DFT results

hexagonal La2O3 in P-3m1, Zr on La's site next to interstitial O, charge +2, spin 1/2, about C1 symmetry, nucleus: O with 1 Zr at 2.10 Å, 1 O at 2.41 Å and 3 La at 2.52 to 2.57 Å, 2.41 Å from the atom with the most spin by r2SCAN on HSE06 geometries (remark: in a test radical the isotropic part was over 25% off the all-electron value) -> ¹⁷O isotropic hyperfine coupling constant -27.5 MHz, axial component of the ¹⁷O hyperfine tensor, (A∥ − A<sub>iso</sub>)/2 -23.4 MHz
m-ZrO<sub>2</sub>, gallium-aluminum pair (Ga<sub>Zr</sub>–Al<sub>Zr</sub>), charge -1, spin 1/2, about C1 symmetry, nucleus: O with 1 Al at 1.95 Å and 2 Zr at 2.04 to 2.05 Å, 2.38 Å from the atom with the most spin by DFT-HSE06 (remark: this charge is never the stable one) -> ¹⁷O isotropic hyperfine coupling constant -25.9 MHz, axial component of the ¹⁷O hyperfine tensor, (A∥ − A<sub>iso</sub>)/2 -18.7 MHz, ¹⁷O quadrupolar coupling constant C<sub>Q</sub> -1.04 MHz, asymmetry parameter η 0.80, net unpaired spin inside the atomic Voronoi polyhedron 0.108 electrons, s-orbital spin population in the atom's PAW sphere 0.004 electrons
ordered Hf<sub>0.5</sub>Zr<sub>0.5</sub>O<sub>2</sub> in Pc, monoclinic, manganese atom occupying a hafnium lattice site, polar orthorhombic phase, Hf and Zr in alternate (001) planes, charge -1, spin 2, about C1 symmetry, nucleus: O with 1 Mn at 1.97 Å, 1 Hf at 2.07 Å and 1 Zr at 2.20 Å, 1.97 Å from the atom with the most spin by PBEsol on HSE06 geometries -> ¹⁷O isotropic hyperfine coupling constant -0.83 MHz, axial component of the ¹⁷O hyperfine tensor, (A∥ − A<sub>iso</sub>)/2 1.69 MHz, net unpaired spin inside the atomic Voronoi polyhedron 0.016 electrons
monoclinic HfO<sub>2</sub>, silicon-scandium pair (Si<sub>Hf</sub>–Sc<sub>Hf</sub>), charge -2, spin 1/2, about C1 symmetry, nucleus: O with 1 Si at 1.66 Å, 1 Hf at 2.07 Å and 1 Sc at 2.19 Å, 1.66 Å from the atom with the most spin by PBEsol on HSE06 geometries -> ¹⁷O isotropic hyperfine coupling constant -48.1 MHz, axial component of the ¹⁷O hyperfine tensor, (A∥ − A<sub>iso</sub>)/2 -8.89 MHz, ¹⁷O quadrupolar coupling constant C<sub>Q</sub> -2.82 MHz, net unpaired spin inside the atomic Voronoi polyhedron 0.056 electrons
sapphire (Al<sub>2</sub>O<sub>3</sub>), germanium-gallium pair (Ge<sub>Al</sub>–Ga<sub>Al</sub>), charge 0, spin 1/2, about C3 symmetry, nucleus: O with 4 Al at 1.84 to 1.99 Å, 4.19 Å from the atom with the most spin, mean of 3 alike by r2SCAN on HSE06 geometries (remark: this charge is never the stable one; in a test radical the isotropic part was over 25% off the all-electron value) -> ¹⁷O isotropic hyperfine coupling constant -6.46 MHz, axial component of the ¹⁷O hyperfine tensor, (A∥ − A<sub>iso</sub>)/2 -0.87 MHz
rutile GeO<sub>2</sub>, iridium atom occupying a germanium lattice site, charge 0, spin 1/2, about D2h symmetry, nucleus: O with 3 Ge at 1.86 to 1.92 Å, 3.47 Å from the atom with the most spin, mean of 4 alike by PBEsol on HSE06 geometries -> ¹⁷O isotropic hyperfine coupling constant 0.98 MHz, axial component of the ¹⁷O hyperfine tensor, (A∥ − A<sub>iso</sub>)/2 0.33 MHz, ¹⁷O quadrupolar coupling constant C<sub>Q</sub> 7.74 MHz, net unpaired spin inside the atomic Voronoi polyhedron 0.002 electrons
cubic Y<sub>2</sub>O<sub>3</sub>, silicon-germanium pair (Si<sub>Y</sub>–Ge<sub>Y</sub>), charge +1, spin 1/2, on the Y site with 6 O at a mean 2.28 Å and the Y site with 6 O at a mean 2.28 Å, about C1 symmetry, nucleus: O with 3 Y at 2.17 to 2.24 Å, 2.59 Å from the atom with the most spin, the lower in isotropic coupling's size of 2 such by r2SCAN on HSE06 geometries (remark: this charge is never the stable one; in a test radical the isotropic part was over 25% off the all-electron value) -> ¹⁷O isotropic hyperfine coupling constant -43.6 MHz, axial component of the ¹⁷O hyperfine tensor, (A∥ − A<sub>iso</sub>)/2 -10.1 MHz
MgO, vacancy-titanium pair (V<sub>Mg</sub>–Ti<sub>Mg</sub>), charge +2, spin 1, about C2v symmetry, nucleus: O with 5 Mg at 2.04 to 2.07 Å, 3.03 Å from the atom with the most spin, mean of 2 alike by DD-PBE0 on HSE06 geometries (remark: HSE06, which gave the structure, may spread the hole too far) -> ¹⁷O isotropic hyperfine coupling constant -6.54 MHz, axial component of the ¹⁷O hyperfine tensor, (A∥ − A<sub>iso</sub>)/2 -6.32 MHz, ¹⁷O quadrupolar coupling constant C<sub>Q</sub> -0.94 MHz, net unpaired spin inside the atomic Voronoi polyhedron 0.080 electrons
α-quartz SiO<sub>2</sub>, lithium-nitrogen pair (Li<sub>i</sub>–N<sub>O</sub>), charge -1, spin 1/2, about C1 symmetry, nucleus: O with 2 Si at 1.60 to 1.66 Å, 1.66 Å from the atom with the most spin by r2SCAN on HSE06 geometries (remark: this charge is never the stable one; in a test radical the isotropic part was over 25% off the all-electron value) -> ¹⁷O isotropic hyperfine coupling constant -77.5 MHz, axial component of the ¹⁷O hyperfine tensor, (A∥ − A<sub>iso</sub>)/2 -3.26 MHz
beta-Ga<sub>2</sub>O<sub>3</sub> in C2/m, monoclinic, zinc-calcium pair (Zn<sub>Ga</sub>–Ca<sub>Ga</sub>), charge -1, spin 1/2, on the Ga site with 4 O at a mean 1.84 Å and the Ga site with 6 O at a mean 2.00 Å, about C1 symmetry, nucleus: O with 3 Ga at 1.87 to 2.00 Å, 2.5 Å from the atom with the most spin by PBEsol on HSE06 geometries -> ¹⁷O isotropic hyperfine coupling constant -24.2 MHz, axial component of the ¹⁷O hyperfine tensor, (A∥ − A<sub>iso</sub>)/2 -27.5 MHz, ¹⁷O quadrupolar coupling constant C<sub>Q</sub> 2.81 MHz, net unpaired spin inside the atomic Voronoi polyhedron 0.172 electrons
zircon-type HfSiO<sub>4</sub>, cobalt atom occupying a hafnium lattice site, charge -2, spin 3/2, about Cs symmetry, nucleus: O with 1 Si at 1.60 Å, 1 Co at 2.05 Å and 1 Hf at 2.16 Å, 2.05 Å from the atom with the most spin by r2SCAN on HSE06 geometries (remark: in a test radical the isotropic part was over 25% off the all-electron value) -> ¹⁷O isotropic hyperfine coupling constant -18.1 MHz, axial component of the ¹⁷O hyperfine tensor, (A∥ − A<sub>iso</sub>)/2 -2.42 MHz
monoclinic InGaZnO<sub>4</sub> in P2/m, monoclinic, nitrogen-nitrogen pair (N<sub>O</sub>–N<sub>O</sub>), Ga and Zn ordered in rows, charge -1, spin 1/2, on the O site with 2 Ga and 2 Zn at a mean 2.03 Å and the O site with 2 Ga and 2 Zn at a mean 2.03 Å, about C1 symmetry, nucleus: O with 2 Ga at 1.87 to 2.19 Å and 2 Zn at 1.97 Å, 2.77 Å from the atom with the most spin by PBEsol on HSE06 geometries -> ¹⁷O isotropic hyperfine coupling constant -9.91 MHz, axial component of the ¹⁷O hyperfine tensor, (A∥ − A<sub>iso</sub>)/2 -5.94 MHz, net unpaired spin inside the atomic Voronoi polyhedron 0.034 electrons
C in Fd-3m, B on C's site next to O on C's site, charge -2, spin 1/2, about C1 symmetry, nucleus: O with 1 C at 1.34 Å and 1 B at 1.44 Å, part of the defect, 1.99 Å from the atom with the most spin by r2SCAN on HSE06 geometries (remark: in a test radical the isotropic part was over 25% off the all-electron value) -> ¹⁷O isotropic hyperfine coupling constant -108 MHz, axial component of the ¹⁷O hyperfine tensor, (A∥ − A<sub>iso</sub>)/2 -17.9 MHz